Ge2 La1 Ni2 (I4/mmm)
functional: r2SCAN
D(E) averaged from about 0.4 eV below to about 0.4 eV above E_F: 0.728 states/eV per atom

La2 O2 Sb1 (I4/mmm)
functional: r2SCAN
remark: doubtful
D(E) averaged from about 0.4 eV below to about 0.4 eV above E_F: 0.172 states/eV per atom